* BeCsCl₃ (C2/m, monoclinic), Se_Cl (3-fold site), sublattice concentration 1/18: hybrid DFT (HSE06) calculated widest band gap in the vicinity of the Fermi level 3.703 eV, calculated HOMO-LUMO gap 2.214 eV, net spin magnetic moment per cell 1 μ_B, largest on-site spin moment 0.543 μ_B
* Cu₂Mg₂Ca (Cmc2₁, orthorhombic): DFT (r2SCAN) average volume per atom 21 Å³ per atom
* NbTaHf₂C₄ (I4/mmm, tetragonal), neutral Nᵢ, 32-site supercell: mBEEF electronic DOS in a window of about ±0.4 eV centered on the Fermi energy 0.266 states/eV per atom
* copper bismuthate (P4/ncc, tetragonal), Si_Cu, sublattice concentration 1/4: SevenNet-l3i5 (machine-learned potential) (remark: not the ground state) substitution energy -3.2 eV
* (110) Zn₂Pd₃Nb surface (P4/mmm, tetragonal), d_slab = 8.0 Å: hybrid DFT (HSE06) electronic DOS in a window of about ±0.2 eV centered on the Fermi energy 0.394 states/eV per atom
* Cu₂SiSe₃ (Cmc2₁, orthorhombic): DFT (PBEsol) calculated energy gap 0.5 eV
* MoTa₅C₅ (P1, triclinic): r2SCAN+rVV10 ΔHf -0.7 eV/atom
* SiN2 (Pa-3), Cr substituting for Si, 1 in 16: sX-LDA (remark: doubtful) calculated widest band gap in the vicinity of the Fermi level 4.239 eV
* rock-salt gallium(II) telluride (Fm3̄m, cubic), I_Te, sublattice concentration 1/16: DFT (LDA) (remark: doubtful: it includes the strain energy of another functional's geometry) substitution energy -0.5 eV
* TaTiC (R3m, rhombohedral), Zr_Ta (site 1 of 2), sublattice concentration 1/8: PET-OMat-S (machine-learned potential) substitution energy 0.1 eV
* V2MoPd, (110) film, about 11 Å thick, with Ni for the outermost Pd: DFT (PBEsol) calculated energy gap 0.0 eV
* PtSeTe (P3m1), neutral Se vacancy (site 2 of 4), 36-atom cell: r2SCAN+rVV10 average outward displacement of the defect's nearest neighbors 0.004 Å, largest host-atom relaxation distance 0.182 Å
* (110) W₄VTa₃ surface (P4/mmm, tetragonal), d_slab = 11.2 Å: r2SCAN+D3(BJ)-ATM+SOC work function 4.8 eV
* Ni₇Fe₂ (P6̄2m, hexagonal): DFT (r2SCAN) electronic DOS in a window of about ±0.4 eV centered on the Fermi energy 0.844 states/eV per atom, spin polarization near EF -65.57 %, largest on-site spin moment 2.934 μ_B
* (010) TaLaCa₂O₆ surface (C2/m, monoclinic), d_slab = 11.7 Å: vdW-DF-C09 calculated min. direct gap 3.059 eV
* Sc₂SbS (R3̄m, rhombohedral): hybrid DFT (HSE06) (remark: doubtful: it includes the strain energy of another functional's geometry) ΔHf -1.5 eV/atom
* Co₃U (R3̄m, rhombohedral): r2SCAN+SOC electronic DOS in a window of about ±0.4 eV centered on the Fermi energy 1.525 states/eV per atom
* Al₄Ir₃ (R3̄m, rhombohedral), neutral V_Al (11-fold site), 28-site supercell, μ_Al at the Al-rich limit: DFT (r2SCAN) E_f 3.9 eV
* CuRb₂Cl₂Br₂ (Cmce, orthorhombic): hybrid DFT (HSE06) largest on-site spin moment 0.594 μ_B
* Sc3GeS2 (Immm), (001) surface, 11.2 Å film: DFT (PBEsol) calculated energy gap 0.0 eV
* Al5As2P2Sb (Imm2): MACE-MPA-0 (machine-learned potential) G_VRH 37.96 GPa, E_VRH 98.61 GPa, max. Γ phonon freq. (computed cell) 413.6 cm⁻¹, mixing energy relative to Al₅As₄Sb and Al₅P₄Sb in the Imm2 structure 0.334 meV/atom, ν_VRH 0.299, HV (empirical estimate) 5.732 GPa
* ZnAs2 (I4122), neutral As vacancy, 24-atom cell, As-rich: hybrid DFT (HSE06) (remark: doubtful: it includes the strain energy of another functional's geometry) E_f 2.0 eV
* ZnLiNaTe₂ (P3m1, trigonal): PET-MAD-S 1.6+D3(BJ) (machine-learned potential) average volume per atom 25 Å³ per atom
* MnCr₂Ti (F4̄3m, cubic): DFT (r2SCAN) electronic DOS in a window of about ±0.4 eV centered on the Fermi energy 0.732 states/eV per atom
* Mg4Au2Sn (R-3m), (0001) surface, 7.7 Å film: WC work function 3.4 eV
* Al₂Nb₂Ti₃ (R3̄m, rhombohedral), neutral V_Nb, pure-element reservoirs, 28-atom supercell: DFT (r2SCAN) E_f 2.2 eV
* Pt₄VSSe₉ (P3m1, trigonal), neutral Pt_Se (site 9 of 9), 45-site supercell: HSE06+D3(BJ) (remark: doubtful: differences from other cells or methods may come from unequal k-meshes, smearings or other settings) net spin magnetic moment per cell 4.465 μ_B, largest on-site spin moment 1.754 μ_B
* VTiSc₂O₆ (R3, rhombohedral): DFT (r2SCAN) (remark: not the ground state) a-axis lattice constant 5.208 Å, c-axis lattice parameter 14.01 Å
* (001) PtNi₂F₈ surface (C2/m, monoclinic), d_slab = 4.2 Å: GAM (remark: not the ground state) net magnetization 0.4 μB/atom
* MoNbV₂Te₈ (Pmm2, orthorhombic), neutral vanadium interstitial, pure-element reservoirs, 24-atom supercell: BEEF-vdW (remark: doubtful: it includes the strain energy of another functional's geometry) E_f 0.2 eV
* BaSbO3 (C2/m): OFR2 (remark: doubtful) electron effective mass 0.27 m0
* (112̄0) Al₃GaP₃As surface (P3m1, trigonal), d_slab = 5.8 Å: DFT (r2SCAN) surface formation energy 0.9 J/m^2